## SiO₂ (amorphous, free surface OH: 1.4 nm⁻²), etch step (*O)3SiF + HF(g) + HF(g) → (*O)2SiF2 + *OH + HF(g) (HF breaking the Si-O back bond, with a second HF as the proton's relay), central Si with r(Si–F) = 1.58 Å and r(Si–O) = 1.62, 1.64, 1.66 Å before reaction, scissile bond 1.66 Å, A_cell = 1.45 nm²
r²SCAN+rVV10 results
remark: one patch of a glass that a learned potential made; one site of one small amorphous model; the surface is metastable, as it has a lower form
bond length d_Si–F in the product for the bond formed in the reaction: 1.59 angstrom
bond length d_O–H in the product for the bond formed in the reaction: 0.96 angstrom